Simulation summary

ordered W₀.₈Mo₀.₂ (#2) | GGA-PBEsol | density of states within about 0.4 eV of the Fermi energy: 0.520 states/eV per atom